sX-LDA predicts that the SrPb2F6 (001) surface [Immm] (12.4 Å thick) has an ionization potential of 7.42 eV.
HSE06 hybrid DFT predicts that ZnIn6P5As2 [C2] (middle pair) (remark: doubtful: the run may have ended in a false, metastable or unconverged electronic or spin state) has a calculated widest gap near the Fermi level of 0.972 eV and a calculated gap between filled and empty levels of 0.000 eV.
HSE06 hybrid DFT predicts that the (100) surface of VW2GeSi5 [Fmm2] (6.8 Å film) has a calculated band gap of 0.00 eV.
PET-MAD-S 1.6 (machine-learned potential) gives Pb incorporated on the Mg sublattice (13-fold site) in Mg2Hf2Pt3 [R3m] (1 in every 8 substituted) a substitution energy of 1.59 eV.
HSE06 hybrid DFT predicts that a neutral Pd-on-Si antisite defect in Ti8PdSi2Sb4 [C2] (pure-element reservoirs, 30-atom supercell) (remark: doubtful: it includes the strain energy of another functional's geometry) has a defect formation energy of 1.26 eV.
r2SCAN meta-GGA gives the (010) surface of AgAuS2 [C2/m] (5.4 Å film) a density of states within about 0.2 eV of the Fermi level of 0.763 states/eV per atom.
PET-OMat-S (machine-learned potential) gives La2AuGe [Fm-3m] a longitudinal speed of sound in a polycrystal of 3.151 km/s, a transverse speed of sound in a polycrystal of 1.453 km/s and an elastic Debye temperature of 162.4 K.
DFT-LDA gives a neutral Cu-on-S antisite in CuS2 [Pa-3] (24-atom cell, S-rich) (remark: doubtful: it includes the strain energy of another functional's geometry) a defect formation energy of 2.84 eV.
r2SCAN meta-GGA gives Pb3CdSnTe5 [Cm] a hole mass (harmonic mean over directions) of 0.194 m_e.
GGA-PBEsol predicts that neutral interstitial H in Ba2In2O5 [Pmm2] (pure-element reservoirs, 36-atom supercell) has a defect formation energy of -0.40 eV.
PET-OMat-S (machine-learned potential) predicts that ZnIn2SeS3 [Cm] has a transverse speed of sound in a polycrystal of 2.139 km/s and an elastic Debye temperature of 240.5 K.
GGA-PBEsol gives the ordered Ge0.75Si0.25 (010) surface [Pmm2] (H-terminated 19.5 Å slab) a calculated band gap of 0.19 eV.